[r²SCAN] In3O3(BO3) [P63/m], temperature: 300, carriers: electrons, doping: 19: best-to-worst-axis S²σ ratio at room temperature from AMSET, at the electron concentration that maximizes the best-axis S²σ = 1.0, maximum figure of merit zT under electron doping at room temperature using an assumed lattice thermal conductivity = 0.08, deformation potential constant E_1 for electrons = 6.9 eV, electronic contribution to the dielectric constant as entered in AMSET = 3.7, ε_static as supplied to AMSET = 10.8, effective phonon energy for polar optical scattering = 48 meV
[r²SCAN] tetragonal LiCoAs [P4/nmm]: volumetric mass density = 5.44 g/cm^3, ΔE vs. competing phases = -9 meV atom⁻¹, density of states at the Fermi level = 0.54 per eV per atom